First-principles data

LaGdCuTiO6 in Pc was studied in r2SCAN+U, where its magnetization M equals 0.0 μ_B/atom.
Within rev-vdW-DF2, monoclinic ordered Ta0.5Nb0.5Se3 in Pm is found to have a magnetization M of 0.0 μ_B/atom.
Within r2SCAN+rVV10, orthorhombic ordered ZnTe0.8S0.2 in Imm2 is found to have a magnetization M of 0.0 μ_B/atom.
Li2Cd3GeTe3SeS2 in P1 was studied in r2SCAN+rVV10, where its magnetization M equals 0.0 μ_B/atom.
tetragonal KSr2V4Si2N11 in P4bm was studied in r²SCAN, where its magnetization M equals 0.0 μ_B/atom.
hexagonal molybdenum trioxide in P6_3/m was studied in r²SCAN, where its magnetization M equals 0.0 μ_B/atom.
Within r2SCAN+rVV10, monoclinic tetraarsenic tetrasulfide in C2/c is found to have a magnetization M of 0.0 μ_B/atom.
monoclinic tricalcium tungstate in Pc was studied in r2SCAN+U, where its magnetization M equals 0.0 μ_B/atom.
hexagonal Ti3P2Se in P6_3/mmc was studied in r²SCAN, where its magnetization M equals 0.0 μ_B/atom.
monoclinic Ca3Y2C10 in C2/m was studied in r²SCAN, where its magnetization M equals 0.0 μ_B/atom.
tetragonal K3Cu2MgF9 in P4/nbm was studied in r²SCAN, where its magnetization M equals 0.0 μ_B/atom.
Within GGA-PBEsol, tetragonal ScZr4Ru3 in P4/mmm is found to have a magnetization M of 0.0 μ_B/atom.
CaZnO2 in R-3m was studied in r²SCAN, where its magnetization M equals 0.0 μ_B/atom.
Within HSE, tetragonal germanium dioxide in I4/m is found to have a magnetization M of 0.0 μ_B/atom.
hexagonal GST124 was studied in r2SCAN+rVV10, where its magnetization M equals 0.0 μ_B/atom.
CuW2O6 in R32 was studied in r²SCAN, where its magnetization M equals 0.0 μ_B/atom.